{"compound": "Ba₆AlSnSb", "space_group": "P-6", "method": "PET-OMat-S (machine-learned potential)", "isotropic shear modulus μ (Hill approximation) [GPa]": 10.47, "E_VRH [GPa]": 26.91, "elastic stiffness coefficient c11 [GPa]": 34.07, "elastic stiffness coefficient c12 [GPa]": 18.51, "elastic stiffness coefficient c13 [GPa]": 12.99, "elastic stiffness coefficient c33 [GPa]": 31.70}
{"compound": "Sn₂PtS₃Se₃", "space_group": "P3m1", "method": "MACE-MPA-0+D3(BJ) (machine-learned potential)", "isotropic shear modulus μ (Hill approximation) [GPa]": 21.28, "E_VRH [GPa]": 54.51, "elastic stiffness coefficient c11 [GPa]": 126.3, "elastic stiffness coefficient c12 [GPa]": 47.50, "elastic stiffness coefficient c13 [GPa]": 17.31, "elastic stiffness coefficient c33 [GPa]": 36.75}
{"compound": "La2RhIn4Si2", "space_group": "I4/mmm", "method": "MACE-MPA-0 (machine-learned potential)", "isotropic shear modulus μ (Hill approximation) [GPa]": 36.97, "E_VRH [GPa]": 93.64, "elastic stiffness coefficient c11 [GPa]": 111.5, "elastic stiffness coefficient c12 [GPa]": 42.42, "elastic stiffness coefficient c13 [GPa]": 44.39, "elastic stiffness coefficient c33 [GPa]": 116.0}
{"compound": "In₃GaAs₃Sb", "space_group": "Amm2", "system": "fixed In₃GaP₃Sb cell", "method": "MACE-MPA-0 (machine-learned potential)", "isotropic shear modulus μ (Hill approximation) [GPa]": 20.18, "E_VRH [GPa]": 55.43, "Voigt-Reuss-Hill Poisson ratio ν_VRH": 0.373, "longitudinal wave speed cL in a polycrystal [km/s]": 4.147, "shear sound speed (polycrystalline) [km/s]": 1.866, "Debye characteristic temperature from elastic data [K]": 208.3}
{"compound": "YTeS", "space_group": "Cm", "method": "MACE-MPA-0 (machine-learned potential)", "isotropic shear modulus μ (Hill approximation) [GPa]": 20.19, "E_VRH [GPa]": 53.11, "Voigt-Reuss-Hill Poisson ratio ν_VRH": 0.315, "longitudinal wave speed cL in a polycrystal [km/s]": 3.996, "shear sound speed (polycrystalline) [km/s]": 2.076, "Debye characteristic temperature from elastic data [K]": 224.2}
{"compound": "LuYAsSb", "space_group": "R3m", "method": "MACE-MPA-0 (machine-learned potential)", "isotropic shear modulus μ (Hill approximation) [GPa]": 42.13, "E_VRH [GPa]": 104.9, "elastic stiffness coefficient c11 [GPa]": 119.4, "elastic stiffness coefficient c12 [GPa]": 36.38, "elastic stiffness coefficient c13 [GPa]": 49.22, "elastic stiffness coefficient c33 [GPa]": 110.3}
{"compound": "SrMg₃PbN₄", "space_group": "Cm", "method": "r2SCAN", "isotropic shear modulus μ (Hill approximation) [GPa]": 40.32, "E_VRH [GPa]": 106.3, "Voigt-Reuss-Hill Poisson ratio ν_VRH": 0.318, "longitudinal wave speed cL in a polycrystal [km/s]": 5.321, "shear sound speed (polycrystalline) [km/s]": 2.748}
{"compound": "Y2ScGaN4", "space_group": "Cmmm", "method": "PET-OMAD-S (machine-learned potential)", "isotropic shear modulus μ (Hill approximation) [GPa]": 106.8, "E_VRH [GPa]": 264.0, "Voigt-Reuss-Hill Poisson ratio ν_VRH": 0.236, "longitudinal wave speed cL in a polycrystal [km/s]": 7.344, "shear sound speed (polycrystalline) [km/s]": 4.319, "Debye characteristic temperature from elastic data [K]": 611.9}
{"compound": "LuCr₂AlO₆", "space_group": "R3", "system": "fixed ScCr₂AlO₆ cell", "method": "r2SCAN", "isotropic shear modulus μ (Hill approximation) [GPa]": 108.7, "E_VRH [GPa]": 285.2, "elastic stiffness coefficient c11 [GPa]": 408.8, "elastic stiffness coefficient c12 [GPa]": 212.7, "elastic stiffness coefficient c13 [GPa]": 176.6, "elastic stiffness coefficient c33 [GPa]": 338.5}
{"compound": "Cu₄In₃Bi", "space_group": "C2/m", "method": "PET-MAD-S 1.6 (machine-learned potential)", "isotropic shear modulus μ (Hill approximation) [GPa]": 18.50, "E_VRH [GPa]": 51.38, "highest Γ-point phonon frequency of the simulation cell [1/cm]": 225.5, "energy relative to the Pmm2 ordering [meV/atom]": 6.761, "Voigt-Reuss-Hill Poisson ratio ν_VRH": 0.389, "longitudinal wave speed cL in a polycrystal [km/s]": 3.413}
{"compound": "Ti₂Cu₂WRu₃", "space_group": "P4mm", "method": "SevenNet-0 (machine-learned potential)", "isotropic shear modulus μ (Hill approximation) [GPa]": 39.18, "E_VRH [GPa]": 110.7, "elastic stiffness coefficient c11 [GPa]": 234.4, "elastic stiffness coefficient c12 [GPa]": 194.7, "elastic stiffness coefficient c13 [GPa]": 202.1, "elastic stiffness coefficient c33 [GPa]": 243.2}
{"compound": "MgCd3S3Se", "space_group": "Fmmm", "method": "MACE-MPA-0 (machine-learned potential)", "isotropic shear modulus μ (Hill approximation) [GPa]": 31.37, "E_VRH [GPa]": 81.33, "highest Γ-point phonon frequency of the simulation cell [1/cm]": 252.5, "energy relative to the Pmmm ordering [meV/atom]": -6.107, "Voigt-Reuss-Hill Poisson ratio ν_VRH": 0.296, "longitudinal wave speed cL in a polycrystal [km/s]": 4.511}